DFT results

Crystal & Space group & System & Functional & Remark & Initial-state S 2p binding-energy shift from the perfect crystal (mean over 2 atoms 4.0 Å from the defect's centre) [eV] & Initial-state Mo 3d binding-energy shift from the perfect crystal (mean over 2 atoms 4.1 Å from the defect's centre) [eV] \\
\hline
2H-MoS2 & P63/mmc & Nb on Mo's site next to O on S's site, 2H polytype, at the measured lattice, charge -1 & r2SCAN meta-GGA & such values missed their lab check, which had only other elements & -0.39 & -0.48 \\